According to r2SCAN on HSE06 geometries, a complex of fluorine at an interstitial site and carbon at an interstitial site in diamond cubic Si [Fd-3m] (charge 0, spin 1/2, about Cs symmetry, nucleus: Si with 4 Si at 2.32 to 2.36 Å, 3.29 Å from the atom with the most spin, mean of 2 alike) (remark: sensitive to the k-mesh; the isotropic part lacks core polarization) has an isotropic ²⁹Si hyperfine coupling a of -31.9 MHz and an axial ²⁹Si hyperfine coupling b (A∥ = a + 2b) of -4.57 MHz.